Computed values

crystal	symmetry	case	functional	remark	result
MgLaPtGe2	I-4m2	neutral La-on-Mg antisite, 25-atom cell	r²SCAN+SOC	-	DOS near EF (about ±0.4 eV) 0.281 states/eV per atom
Ba2CoPtO6	Fm-3m	Fe substituting for Co, 1 in 4	PBEsol	not the ground state	DOS near EF (about ±0.4 eV) 0.576 states/eV per atom; spin polarization around the Fermi energy -53.78 %; net magnetic moment of the simulation cell (spin only) 20.43 μ_B; max. atomic spin moment ms 3.402 μ_B